Calculated properties

Within r2SCAN, CaLaNi₂P₂ (P3̄m1, #164) is found to have a mean Bader basin volume (Ca) of 13.2 Å³, a mean Bader basin volume (La) of 20.6 Å³, a mean Bader basin volume (Ni) of 15.7 Å³ and a mean Bader basin volume (P) of 22.7 Å³.